Simulation summary

Task: estimate the GGA-PBE result for orthorhombic PdSi2Zr [Pmc21] (fixed TiPdSi2 cell).
Answer: N(E) within ~0.2 eV of EF 0.346 states/eV per atom